N₃O₁₀RbTi (space group P2₁); r2SCAN+rVV10; average volume per atom 13.9 A^3/atom
Nb6InSb (space group Pm-3), (312) surface; PBEsol; surface energy 2.23 J/m2
Cr₂O₇Ti₂ (space group P-1); HSEsol; calculated energy gap 3.40 eV
GaHLi₃ (space group Pm-3m), (1 0 0) face; r2SCAN; surface energy 0.60 J/m2
BeCo₃Si₄ (space group R-3m); r2SCAN; Allen–Dynes logarithmic average frequency 27.0 meV; λ_L (clean limit, r2SCAN) 47 nm; coherence length ξ of the defect-free superconductor calculated with the r2SCAN functional 1880 nm; r2SCAN product λ⟨ω²⟩ of EPC constant and mean square phonon frequency 397 meV²
CeO₈SrV₂ (space group P2₁/c); r2SCAN+U; formation enthalpy -2.98 eV atom⁻¹
MgMnO₆Ti₂ (space group R3); r2SCAN+U; average volume per atom 10.6 A^3/atom
YSiF (space group Cmcm); vdW-DF-cx; volumetric mass density 4.62 g/cm^3; energy relative to competing phases 104 meV atom⁻¹; density of states at the Fermi energy 0.16 per eV per atom